DFT results

Compound  Space group  Method  Calculated band gap [eV]
Rb$_{3}$La$_{3}$PuS$_{8}$  R-3m, #166  HSE06  2.05